- surface reaction CH2CHCHCH2O(ads) + O(ads) → CH2CHCCH2O(ads) + OH(ads) on Ru(10-15): harmonic transition-state theory on optB88-vdW//rev-vdW-DF2 (remark: the same calculation in rev-vdW-DF2 missed its lab check on barriers) log10 of the forward rate constant in s⁻¹ (200 °C, per site at unit coverages) -6.9, log10 of the forward rate constant in s⁻¹ (300 °C, per site at unit coverages) -3.4, log10 of the forward rate constant in s⁻¹ (400 °C, per site at unit coverages) -1.0, log10 of the backward rate constant in s⁻¹ (300 °C, per site at unit coverages) 0.5
- amorphous SiO2 with 4.1 OH per nm², reaction O-H* + Hf(NEtMe)4 → O-Hf(NEtMe)3* + HNEtMe (Hf(NEtMe)4 = tetrakis(ethylmethylamido)hafnium) at a full inhibitor layer of butylphosphonic acid (bound by BuPO3H2 + OH* → PC4H10O3* + H2O; 3.4 per nm²), less one molecule per cell,, 1.45 nm² cell: r²SCAN+rVV10 (remark: not checked against measurements; one patch of a glass that a learned potential made; the separated products may be too high; the slab has a lower form) reaction energy (from the separated reactants to the separated products) -1.01 eV
- elementary step Co(CO)2* → Co(CO)* + CO* on CoAl(110) with mixed Al/Co termination: harmonic transition-state theory on optB88-vdW//rev-vdW-DF2 (remark: the same calculation in rev-vdW-DF2 missed its lab check on barriers) log10 of the forward rate constant in s⁻¹ (200 °C) 7.2, log10 of the forward rate constant in s⁻¹ (300 °C) 8.2, log10 of the forward rate constant in s⁻¹ (400 °C) 8.9, log10 of the backward rate constant in s⁻¹ (300 °C, per site at unit coverages) 7.9
- clean Mo(110), MoO2Cl2 adsorbed on a full inhibitor layer of methoxytrimethylsilane (bound by SiMe3(OMe) → SiC4H11O* + ½ H2; 2.6 per nm²), less one molecule per cell,, surface cell area 1.54 nm², p = 10 Pa: transition-state theory on optB88-vdW//r²SCAN+rVV10 (remark: not checked against measurements; with estimated vibrations) log10 of the equilibrium fractional coverage by the intact molecule, ignoring reactions (400 °C) 0.0
- amorphous In-Ga-Zn oxide (In:Ga:Zn = 1:1:2), O atom (bonded to 2 In and 1 Ga; 3.17 Å from the defect) at an O vacancy (charge 0; the missing O was bonded to 1 In, 1 Ga and 2 Zn; nearest metals Zn at 1.8 Å, Ga at 2.1 Å, In at 2.5 Å, Zn at 2.6 Å and Zn at 2.9 Å): DFT-r2SCAN (remark: not checked against measurements; a learned potential made the glass; with the core hole its sign may differ) initial-state O 1s binding-energy shift (relative to its element's mean in the defect-free film) -0.77 eV, initial-state O 1s binding-energy shift (relative to the same atom without the defect) 0.30 eV
- (121) twin boundary in NiSi of MnP structure type: DFT-PBEsol (remark: not checked against measurements) work of separation 3.36 J/m²
- PtTe (space group R-3m): r²SCAN + Boltzmann transport with electron-phonon scattering (remark: this method missed its lab check; without dispersion, so weakly bound layers or chains may lie too far apart) phonon-limited resistivity at 295 K (along a) 10.7 μΩ cm, phonon-limited resistivity at 295 K (along c) 24.1 μΩ cm, phonon-limited resistivity at 295 K (from the conductivity's mean over directions) 13.2 μΩ cm, electron mean free path at 295 K, as ρλ over the phonon-limited resistivity 9.09 nm
- the gas-phase dissociative electron attachment e⁻ + SiMe(OH)3 → Si(OH)3⁻ + CH3: ωB97M-V//ωB97X-D3(BJ) (remark: not checked against measurements) thermochemical threshold energy at 0 K 2.78 eV
- AlN, nitrogen vacancy defect next to hydrogen at an interstitial site, q = 0: DFT-r2SCAN (remark: such values missed their lab check) initial-state N 1s binding-energy shift from the perfect crystal (mean over 2 atoms 2.6 Å from the defect's centre, the lower in value of 2 sorts there) -0.22 eV, initial-state N 1s binding-energy shift from the perfect crystal (mean over 2 atoms 2.6 Å from the defect's centre, the higher in value of 2 sorts there) -0.07 eV, initial-state N 1s binding-energy shift from the perfect crystal (one atom 3.2 Å from the defect's centre) 0.20 eV, initial-state N 1s binding-energy shift from the perfect crystal (mean over 2 atoms 3.3 Å from the defect's centre) 0.16 eV, initial-state N 1s binding-energy shift from the perfect crystal (one atom 3.5 Å from the defect's centre) -0.02 eV
- melt-quenched amorphous InGaZnO4 (quench rate 3 K/ps), Zn atom (bonded to 4 O; 3.70 Å from the defect) at an O vacancy (charge +2; the missing O was bonded to 1 In, 1 Ga and 2 Zn; nearest metals Zn at 2.2 Å, In at 2.5 Å, Ga at 2.7 Å, Zn at 3.0 Å and In at 3.5 Å): DFT-r2SCAN (remark: not checked against measurements; a learned potential made the glass; includes a lasting rearrangement of the glass; without the cell's charged background, about 0.2 eV higher per unit of positive charge; with the core hole its sign may differ) initial-state Zn 1s binding-energy shift (relative to its element's mean in the defect-free film) 0.25 eV, initial-state Zn 1s binding-energy shift (relative to the same atom without the defect) 0.11 eV
- O_i in a supercell of m-HfO2(001) between TiN(111) electrode slabs, within the electrode, d = 3.5 Å from interface 1, 6.3×10¹³ cm^-2: LAK (remark: one site in one model; the defect moves or rebonds away from this site; only metastable here) Bader charge of the O atom -1.48 e
- bare TiN(100) surface versus an amorphous SiO2 surface with 4.1 OH per nm², initial uptake of (2,4-dimethylpentadienyl)(ethylcyclopentadienyl)ruthenium after the inhibitor pyridine (100 Pa; a layer with a one-molecule gap in each cell wherever it stays), precursor gas at 10 Pa: transition-state theory on rev-vdW-DF2//r²SCAN+rVV10 (no better than guessing on published processes) (remark: this method missed its lab check on sticking probabilities; first steps on ideal surfaces, not a film's selectivity; one patch of a glass that a learned potential made; the slab has a lower form; this approach missed its lab check on selectivity; uptake on SiO2 is rough; uptake on TiN(100) may be too low) log10 of the uptake rate on TiN(100) over that on SiO2 (250 °C) -53.5, log10 of the uptake rate on TiN(100) over that on SiO2 (350 °C) -45.9
- amorphous SiO2 with one OH group to six Si (modelled as Si36O75H6), one He atom, at one cell's lowest site, centred 3.2 Å from the nearest atom of the undisturbed glass, closest contacts He to O 3.20 Å and He to O 3.21 Å, at rest: r²SCAN+rVV10 (remark: the glass is a bond-switching model) harmonic wavenumber of the guest with the glass held still (highest mode) 80 cm-1, harmonic wavenumber of the guest with the glass held still (2nd highest mode) 80 cm-1
- 4H-SiC (P63mc) with As on 2.78% of the C sites (1.3×10²¹ cm⁻³), periodic array of neutral dopants, site beside 4 Si (hexagonal), at the undoped r2SCAN lattice, site symmetry 3m, no spin-orbit coupling: HSE06 on r²SCAN geometries (remark: not checked against measurements; another form is close in energy, and other methods may prefer it) Fermi level above the conduction band edge (undoped host with as many electrons in jellium) 0.384 eV
- RuO4 adsorbed on bare Cu(111), coverage 1.14 per nm², intact: rev-vdW-DF2 (remark: the same calculation in r2SCAN+rVV10 missed its lab check) adsorption energy (negative if bound) -2.73 eV
- reaction SiCl(CH3)3(g) + Si2H6(g) → CH3Si(CH3)2SiH3(g) + SiH3Cl(g): PBE0-D3(BJ)//ωB97X-D3(BJ) (remark: not checked against measurements) reaction enthalpy at 298 K 30.9 kJ/mol